DFT results

* H-covered Ge(001)-2×1, reaction Si3H8(g) + H* → SiH3* + Si2H6(g) (exchange with a surface group; the molecule's Si atom gives one of its own H atoms to the leaving group, and takes the surface's) at a surface Ge atom, 2.56 nm² cell: transition-state theory on ωB97M-V//r2SCAN+rVV10 with a CCSD(T) cluster correction (remark: not checked against measurements; a higher saddle may lie on the way) log10 of the rate of crossing the barrier in s⁻¹ (from the gas at 1 Torr, per free site, 300 °C) -11.9, log10 of the rate of crossing the barrier in s⁻¹ (from the gas at 1 Torr, per free site, 400 °C) -9.9, log10 of the rate of crossing the barrier in s⁻¹ (from the gas at 1 Torr, per free site, 500 °C) -8.5, log10 of the rate constant of crossing the barrier in s⁻¹ (from the adsorbed state, 300 °C) -4.8, log10 of the rate constant of crossing the barrier in s⁻¹ (from the adsorbed state, 400 °C) -2.2, log10 of the rate constant of crossing the barrier in s⁻¹ (from the adsorbed state, 500 °C) -0.2
* an O vacancy near the interface of amorphous ZrO2 on amorphous Al2O3, 4.2 Å into the amorphous Al2O3 from interface 2, at a site bonded to 3 Al: r2SCAN (remark: one site in one model; includes a wider rearrangement of the stack; a lower structure may be missing; the same calculation in HSE06 missed its lab check) transition level above valence band of amorphous ZrO2 (+2/0) 3.55 eV
* conversion of [MoO₄]²⁻ and C₆H₈O₇ to [MoO₂(C₆H₅O₇)(OH)]²⁻ and H₂O in the aqueous phase, ligand, in any protonation state: citrate: ωB97M-V/C-PCM//B3LYP-D4 with no outer waters (remark: not checked against measurements, and ωB97M-V/SMD's mean absolute error on binding constants is 8.1 log units) log10 of the equilibrium constant at 25 °C 20.1
* monoclinic β-Ga₂O₃ (C2/m) with 4.17% of the Ga atoms replaced by Ge (1.6×10²¹ cm⁻³), ordered array of neutral impurities, 4 nearest-neighbor O, pure host's r2SCAN lattice, local symmetry Cs, spin-orbit coupling neglected: TASK on r2SCAN geometries (remark: the same calculation in HSE06 missed its lab check; another form is close in energy, and other methods may prefer it) calculated change in the band gap (undoped host with as many electrons in jellium) -0.056 eV, rise of the absorption edge (undoped host with as many electrons in jellium) 1.247 eV, optical effective mass (undoped host with as many electrons in jellium) 0.490 m_e, unscreened plasma energy (undoped host with as many electrons in jellium) 2.11 eV
* gas-phase dissociative ionization e⁻ + Nb(NtBu)(OH)3 → Nb(NtBu)(OH)2⁺ + OH + 2 e⁻: PBE0-D3(BJ)//ωB97X-D3(BJ) (remark: not checked against measurements) thermochemical threshold energy at 0 K 11.64 eV
* bare Mo(110), reaction Hhfac → C5HF6O2* + H* (by C-H scission; Hhfac = hexafluoroacetylacetone (enol)), 1.12 nm² cell: rev-vdW-DF2//r2SCAN+rVV10 (remark: not checked against measurements) reaction energy (from the separated reactants to the adsorbed products, with the surface annealed) -3.41 eV
* RuHCl⁻ formation by electron attachment to gas-phase RuHCl₂ with loss of a neutral chlorine atom: r2SCAN-D4//ωB97X-D3(BJ) (remark: not checked against measurements) thermochemical threshold energy at 0 K 2.00 eV
* zinc-blende Si₀.₅Ge₀.₅, (C_{Si}–Hᵢ) defect complex, an ordered alloy, charge 0, spin 1/2, about C3v symmetry, nucleus: Ge with 1 H at 2.16 Å and 3 Si at 2.35 Å, with the most spin: r2SCAN on HSE06 geometries net spin on the atom (in its Voronoi cell) 0.413 electrons